DFT results

At the r²SCAN level, Rh3Sn2Ge in #189 shows a bulk modulus B0 of 152 GPa.
According to r²SCAN, Ca2Y2TeSe3 in #139 has a bulk modulus B0 of 63 GPa.
At the r²SCAN+rVV10 level, K2HgCdSb2 in #187 shows a bulk modulus B0 of 26 GPa.
According to r²SCAN+rVV10, Pb3MgS4 in #221 has a bulk modulus B0 of 63 GPa.
At the r²SCAN level, MnAlSi in #129 shows a bulk modulus B0 of 135 GPa.
According to r²SCAN+rVV10, Ca3MgTe4 in Pm-3m has a bulk modulus B0 of 43 GPa.
According to r²SCAN+rVV10, LiIn3AlAs3Se2 in Imm2 has a bulk modulus B0 of 50 GPa.
At the r²SCAN+U level, VO(OH) in #7 shows a bulk modulus B0 of 153 GPa.
At the r²SCAN+rVV10 level, TeSe in #12 shows a bulk modulus B0 of 48 GPa.
According to r²SCAN+U, MgCrP2O7 in #5 has a bulk modulus B0 of 121 GPa.
At the r²SCAN level, Tl2Ta2SiBAsO12 in #19 shows a bulk modulus B0 of 120 GPa.
According to r²SCAN, Ni3In2SbO8 in #166 has a bulk modulus B0 of 162 GPa.
According to PBEsol, CaMgNi2H6 in Fm-3m has a bulk modulus B0 of 110 GPa.
According to r²SCAN+U, CuBe2O3 in #131 has a bulk modulus B0 of 204 GPa.
According to r²SCAN, PbCu3Ti2O7 in #193 has a bulk modulus B0 of 153 GPa.
At the r²SCAN level, BaLa4Ti4O15 in #165 shows a bulk modulus B0 of 167 GPa.
According to r²SCAN+U, Zn3Mn5O8 in #1 has a bulk modulus B0 of 130 GPa.
According to r²SCAN+rVV10, NaSi3As3 in Cmc21 has a bulk modulus B0 of 38 GPa.
At the r²SCAN level, LiFe3AlSi3N8 in #81 shows a bulk modulus B0 of 183 GPa.
At the r²SCAN level, Rh8ZnGeSi2 in Pm shows a bulk modulus B0 of 231 GPa.
According to r²SCAN, Ti6Sn7O26 in #15 has a bulk modulus B0 of 201 GPa.
At the r²SCAN level, Mn2Al3Ge in C2 shows a bulk modulus B0 of 86 GPa.
According to r²SCAN, TiVB2 in #38 has a bulk modulus B0 of 247 GPa.
According to r²SCAN, Os2IrB6 in #63 has a bulk modulus B0 of 321 GPa.